DFT results

According to TASK, interstitial oxygen near the interface between amorphous SiO$_2$ and amorphous InGaZnO$_4$ in model 2 (1.1 Å into the amorphous InGaZnO4 from interface 2, bonded to 2 In + 1 Zn at charge +2, bonded to 2 In + 1 Zn at charge -2) (remark: one site in one model; a metastable level in HSE06; the defect moves or rebonds away from this site; not converged with the cell's size; the same calculation in HSE06 missed its lab check) has a (0/-1) charge transition level above the a-InGaZnO$_4$ VBM of 1.29 eV.
At the HISS level, carbon on the oxygen site near the interface of a-Al$_2$O$_3$ on a-InGaZnO$_4$ (1.2 Å into the amorphous InGaZnO4 from interface 1) (remark: one site in one model; one charge is only metastable; the glass itself may hold the carrier; includes a wider rearrangement of the stack; the same calculation in HSE06 missed its lab check) shows a (+4/+3) charge transition level above the a-InGaZnO$_4$ VBM of 4.54 eV and a (+4/0) charge transition level above the a-InGaZnO$_4$ VBM of 3.59 eV.
According to r²SCAN, an O vacancy near the interface of amorphous HfO2 on amorphous InGaZnO4 (6.4 Å into the amorphous InGaZnO4 from interface 1, at a site bonded to 1 Ga + 2 In + 1 Zn) (remark: one site in one model; a metastable level in HSE06; the glass itself may hold the carrier; the same calculation in HSE06 missed its lab check) has a (+1/0) charge transition level above the a-InGaZnO$_4$ VBM of 1.15 eV.